Calculated properties

crystal & system & method & remark & d(vac–B) for the 4 B atoms closest to the vacancy [angstrom] \\
\hline
c-BN & nitrogen vacancies, charge state +3 & HSE06 & a lower structure may have been missed; this charge state may not be the stable one & 1.91 \\